DFT results

Within r2SCAN+rVV10, a surface N atom (bonded to 2 H and Si, and to Ti of the adsorbate; level with the adsorbate-free surface's top heavy atom) beside intact adsorbed TiF4 on β-Si₃N₄(0001) surface with 6.0 NH₂ and 6.0 NH groups per nm² (coverage 0.67 per nm²) is found to have a bond distance R(N–H) of 1.02 Å, a bond distance R(N–Si) of 1.80 Å and a nitrogen–titanium bond distance to the adsorbate of 2.13 Å.
A surface N atom (bonded to H and 3 Al; level with the adsorbate-free surface's top heavy atom) beside reacted HF (split into F (on Al) and H (on N)) on bare AlN (101̄0) substrate (coverage 1.08 per nm²) was studied in r2SCAN+rVV10 (remark: other products may be lower), where its bond distance R(N–H) equals 1.02 Å, its min. N-Al bond distance equals 1.88 Å and its max. N-Al bond distance equals 1.91 Å.
Within r2SCAN+rVV10, an N atom (bonded to 2 H and C, and to Al of the surface) of intact adsorbed aniline on bare NiAl(110) (coverage 1.08 per nm²) is found to have a bond distance R(N–H) of 1.02 Å, a bond distance R(N–C) of 1.43 Å, an adsorbate–surface N–Al bond length of 2.16 Å and a height z (z = 0 at the top heavy atom of the adsorbate-free surface) of 2.3 Å.
An N atom (in C2H8NSi; bonded to H, C and Si; accepting an H bond from O, donating an H bond to O) of the adsorbed product of the step O-SiH2(NEt2)* → O-SiH2(NHEt)* + CH2=CH2 (earlier: SiH2(NEt2)2 binds at O-H and loses NEt2 as HNEt2) on silanol-terminated SiO₂ (α-cristobalite, (101) face) with 4.9 single ≡Si–OH sites per nm² (coverage 0.61 per nm²) was studied in r2SCAN+rVV10 (remark: the product may have lower forms), where its bond distance R(N–H) equals 1.02 Å, its bond distance R(N–C) equals 1.48 Å, its bond distance R(N–Si) equals 1.74 Å, its H···A distance as acceptor A in O–H···A equals 1.68 Å, its H···O hydrogen-bond length (as donor) equals 2.22 Å and its height z (z = 0 at the top heavy atom of the adsorbate-free surface) equals 1.2 Å.
An N atom (bonded to 3 H, and to Al of the surface) of intact adsorbed NH3 on bare α-Al2O3(0001) (coverage 0.73 per nm²) was studied in r2SCAN+rVV10, where its bond distance R(N–H) equals 1.02 Å, its adsorbate–surface N–Al bond length equals 1.97 Å and its height z (z = 0 at the top heavy atom of the adsorbate-free surface) equals 2.3 Å.
An N atom (bonded to H and 2 C, and to Si of the surface) of intact adsorbed HNEt2 on bare Si(100), with buckled dimers (p(2×2)) (coverage 0.85 per nm²) was studied in r2SCAN+rVV10, where its bond distance R(N–H) equals 1.03 Å, its min. N-C bond distance equals 1.50 Å, its max. N-C bond distance equals 1.51 Å, its adsorbate–surface N–Si bond length equals 1.93 Å and its height z (z = 0 at the top heavy atom of the adsorbate-free surface) equals 1.4 Å.
An N atom (in C8H25N4Sn; bonded to H, 2 C and Sn; donating an H bond to O) of reacted Sn(NMe2)4 (turned into C8H25N4Sn (with H from the slab, on Hf and O)) on amorphous HfO₂ surface with OH at an areal density of 6.7 nm⁻² (coverage 0.84 per nm²) was studied in r2SCAN+rVV10 (remark: one small patch, and a learned potential made the glass; other products may be lower), where its bond distance R(N–H) equals 1.04 Å, its min. N-C bond distance equals 1.46 Å, its max. N-C bond distance equals 1.47 Å, its bond distance R(N–Sn) equals 2.28 Å, its H···O hydrogen-bond length (as donor) equals 1.70 Å and its height z (z = 0 at the top heavy atom of the adsorbate-free surface) equals 0.7 Å.
Nitrogen substituting for sulfur neighboring hydrogen in an interstitial position in molybdenite (MoS₂) (P6₃/mmc) (2H polytype, at the measured lattice, charge 0, C3v symmetry) was studied in RPBE, where its length of the defect's N-H bond equals 1.022 Å.
An N atom (in C6H6N; bonded to H and C, and to Zr of the surface) of the adsorbed product of the step OH* + aniline → NHPh* + H2O on surface-hydroxylated m-ZrO₂(1̄11) (4.5 OH_br/nm²) (coverage 0.75 per nm²) was studied in r2SCAN+rVV10 (remark: the product may have lower forms), where its bond distance R(N–H) equals 1.02 Å, its bond distance R(N–C) equals 1.38 Å, its adsorbate–surface N–Zr bond length equals 2.17 Å and its height z (z = 0 at the top heavy atom of the adsorbate-free surface) equals 0.5 Å.
N on Se's site next to interstitial H in 2H-WSe2 (P63/mmc) (2H polytype, at the measured lattice, charge 0, C3v symmetry) was studied in PBEsol, where its length of the defect's N-H bond equals 1.028 Å.
An N atom (bonded to 2 H and C, and to Ir of the surface) of intact adsorbed aniline on Ir(111) surface with a 1/4 ML (2×2) oxygen overlayer in fcc hollow sites (coverage 0.98 per nm²) was studied in r2SCAN+rVV10 (remark: a bond of the surface opens), where its bond distance R(N–H) equals 1.02 Å, its bond distance R(N–C) equals 1.44 Å, its adsorbate–surface N–Ir bond length equals 2.14 Å and its height z (z = 0 at the top heavy atom of the adsorbate-free surface) equals 1.0 Å.
An N atom (in C8H21N2Si; bonded to H, C and Si, and to Si of the surface) of reacted SiH2(NHtBu)2 (split into C8H21N2Si (on Co and Si) and H (on Co and Si)) on bare CoSi2(111), ending in a Si-Co-Si trilayer (coverage 0.91 per nm²) was studied in r2SCAN+rVV10 (remark: other products may be lower), where its bond distance R(N–H) equals 1.03 Å, its bond distance R(N–C) equals 1.52 Å, its bond distance R(N–Si) equals 1.89 Å, its adsorbate–surface N–Si bond length equals 1.96 Å and its height z (z = 0 at the top heavy atom of the adsorbate-free surface) equals 2.0 Å.
An N atom (in C5H16NSi2; bonded to H and 2 Si, and to Ru of the surface) of reacted SiMe3(NHSiMe3) (split into C5H16NSi2 (on Ru) and CH3 (on Ru)) on bare RuAl (110) substrate (coverage 1.00 per nm²) was studied in r2SCAN+rVV10 (remark: other products may be lower), where its bond distance R(N–H) equals 1.02 Å, its min. N-Si bond distance equals 1.78 Å, its max. N-Si bond distance equals 1.82 Å, its adsorbate–surface N–Ru bond length equals 2.22 Å and its height z (z = 0 at the top heavy atom of the adsorbate-free surface) equals 2.4 Å.
Within r2SCAN+rVV10, an N atom (bonded to H, C and N; donating an H bond to O) of intact adsorbed 1,2,4-triazole on (110) surface of molybdenum with a 2×1 superstructure of oxygen in threefold hollows at half-monolayer coverage (coverage 0.89 per nm²) is found to have a bond distance R(N–H) of 1.02 Å, a bond distance R(N–C) of 1.33 Å, an internuclear distance of the nitrogen-nitrogen bond of 1.36 Å, a H···O hydrogen-bond length (as donor) of 1.95 Å and a height z (z = 0 at the top heavy atom of the adsorbate-free surface) of 1.8 Å.
An N atom (bonded to 2 H and C, and to Ru of the surface; donating 2 H bonds to O) of intact adsorbed tBuNH2 on Ru(0001) with one hcp-bound O atom per four top-layer Ru atoms (2×2 periodicity) (coverage 0.99 per nm²) was studied in r2SCAN+rVV10, where its bond distance R(N–H) equals 1.02 Å, its bond distance R(N–C) equals 1.51 Å, its adsorbate–surface N–Ru bond length equals 2.25 Å, its closest H···O contact among donated hydrogen bonds equals 2.24 Å and its height z (z = 0 at the top heavy atom of the adsorbate-free surface) equals 1.1 Å.
An N atom (in a molecule with no bond to the surface; bonded to H and 3 C; donating an H bond to O) of intact adsorbed NMe3 on O-terminated TiN(111) (1 ML of O on the sites of the next N layer, with H on one third of the O atoms) (coverage 1.08 per nm²) was studied in r2SCAN+rVV10 (remark: an idealized termination), where its bond distance R(N–H) equals 1.16 Å, its bond distance R(N–C) equals 1.47 Å, its H···O hydrogen-bond length (as donor) equals 1.31 Å and its height z (z = 0 at the top heavy atom of the adsorbate-free surface) equals 2.4 Å.